{"compound": "tetragonal CaAl2HfO6", "space_group": "P4/mmm", "system": "in the SrAl2HfO6 lattice", "method": "r2SCAN meta-GGA", "electron band mass [m_e]": 0.61}